First-principles data

Task: estimate the GGA-PBEsol result for CdSe4TeZn4 (R3m) (under biaxial strain of -1% in the (0001) plane).
Answer: strain energy 1.893 meV per atom and average of the two in-plane principal stresses (tension taken as positive) -1.114 GPa